Calculated properties

crystal & case & theory & remark & ¹⁷O quadrupole coupling constant (C_Q) [MHz] & asymmetry parameter η of the electric field gradient tensor \\
\hline
a-InGaZnO4 (cooling rate 3 K/ps) & O atom (bonded to 2 In and 1 Ga; to 3 In and 1 Ga without the defect; 1.79 Å from the defect) at an O vacancy (charge +2; the missing O was bonded to 1 In, 1 Ga and 2 Zn; nearest metals Zn at 2.1 Å, Zn at 2.2 Å, Ga at 2.2 Å, In at 2.3 Å and Ga at 2.9 Å) & r2SCAN & such values missed their lab check; a learned potential made the glass & 4.92 & 0.43 \\